Computed values

[r2SCAN] Pd6InSb (P4/mmm), neutral In-on-Sb antisite, 32-atom cell: avg. 1NN radial relaxation around the defect (+ outward, − inward) = 0.009 Å, greatest distance moved by any host atom = 0.044 Å
[r²SCAN+SOC] RhPt4Al5 (P4/m), neutral Al vacancy (14-fold site), 30-atom cell, from the pure elements (remark: doubtful: it includes the strain energy of another functional's geometry): defect formation energy = 1.66 eV
[MACE-MPA-0 (machine-learned potential)] FeNbScSiGe (Cm, No. 8): shear modulus (VRH average) = 69.60 GPa, VRH Young's modulus = 178.9 GPa, Γ-point frequency of the computational cell's topmost phonon branch = 401.4 cm-1, ΔE_mix vs. C2/m ScNbFeSi2 and C2/m ScNbFeGe2 = 7.062 meV per atom, ν_H = 0.285, polycrystalline longitudinal elastic wave velocity v_l = 6.101 km s⁻¹
[MS-B86bl] ZrV6Fe2 (C2/m): density of electronic states g(E) within roughly 0.4 eV on either side of the Fermi level = 0.926 states/eV per atom
[r2SCAN] Mn2Co4ZnIn (P4/mmm) (remark: doubtful): atomic orbital magnetic moment (most magnetic element) = 0.009 Bohr magnetons, ΔE_mix vs. Fm-3m MnCo2Zn and Fm-3m MnCo2In = 8.238 meV per atom
[PBEsol] ordered SnS0.2Se0.8 (I4/mmm, No. 139), (110) facet, 11.8 Å film: ionization potential (IP) = 4.12 eV
[r²SCAN+rVV10] monoclinic ScNa3F6, chlorine substitutional on fluorine (ClF) (site 1 of 3), 1 in 24: substitution energy = 2.57 eV
[r2SCAN] SnSiGe4C2 (Pm, No. 6): cell volume per atom = 16.7 Å3/atom
[PBEsol] PtCa2As2 (C2/m, No. 12): density of electronic states g(E) within roughly 0.2 eV on either side of the Fermi level = 0.312 states/eV per atom, shear modulus (VRH average) = 31.92 GPa, VRH Young's modulus = 82.23 GPa, ν_H = 0.288, polycrystalline longitudinal elastic wave velocity v_l = 4.082 km s⁻¹, isotropic aggregate V_S = 2.228 km s⁻¹
[PBEsol] Ca4FeO5 (I4/m), (110) surface, 10.4 Å film (remark: doubtful: the result may have an error that comes from the set-up or the analysis): maximum spin magnetic moment on a single atom = 3.345 Bohr magnetons
[HSE06] GaSiO3 (P-31m, No. 162), (10-11) facet, 10.1 Å film: specific surface energy = 1.16 J m⁻²
[SG4] SrPdSb (I41md): density of electronic states g(E) within roughly 0.4 eV on either side of the Fermi level = 0.453 states/eV per atom
[r2SCAN] Rh4MgSr2As3 (C222, No. 21): lattice constant a = 5.950 Å, b lattice parameter = 5.951 Å, unit-cell parameter c = 10.58 Å
[r²SCAN+rVV10] CrHf2N3 (Immm, No. 71), (001) facet, 18.4 Å film: density of electronic states g(E) within roughly 0.2 eV on either side of the Fermi level = 0.234 states/eV per atom, electron spin polarization in an energy window around E_F = 2.12 %, maximum spin magnetic moment on a single atom = 2.683 Bohr magnetons
[r2SCAN] GaZnFe4 (C2/m, No. 12), (110) facet, 10.5 Å film: density of electronic states g(E) within roughly 0.2 eV on either side of the Fermi level = 0.445 states/eV per atom, electron spin polarization in an energy window around E_F = -22.33 %
[PBEsol] rock-salt AlP: cell volume per atom = 15.9 Å3/atom
[LDA] Cu2Pt7 (P-31m, No. 162), gold substitutional on copper (AuCu), 1 in 6: density of electronic states g(E) within roughly 0.4 eV on either side of the Fermi level = 1.139 states/eV per atom
[HSE06] SrPdBi2O6 (R3), Na substituting for Sr, 1 in 4: calculated E_LUMO − E_HOMO = 1.026 eV, net spin magnetization integrated over the cell = 1 Bohr magnetons, maximum spin magnetic moment on a single atom = 0.155 Bohr magnetons
[LDA] rock-salt GaTe (Fm-3m): density of electronic states g(E) within roughly 0.4 eV on either side of the Fermi level = 0.367 states/eV per atom
[r2SCAN] MnW2Ti (F-43m, No. 216), (110) facet, 10.8 Å film (remark: doubtful): specific surface energy = 2.59 J m⁻²
[PBEsol+DMFT] Co3Cu (P-6m2), Pd substituting for Cu, 25% Pd: largest local d moment surviving at long times in the paramagnet = 1.229 Bohr magnetons, instantaneous d-shell moment (maximum over sites) = 1.728 Bohr magnetons
[r2SCAN] Nb3Ta8 (C2/m, No. 12), (110) facet, 8.9 Å film: specific surface energy = 2.68 J m⁻²
[r²SCAN+D3(BJ)] InGa4As4Sb (Imm2), (010) surface, 8.3 Å film: ionization potential (IP) = 4.82 eV
[PET-MAD-S 1.6 (machine-learned potential)] MgK2H3F (Immm, No. 71) (remark: without LO-TO splitting): ω_max(Γ) = 1192 cm-1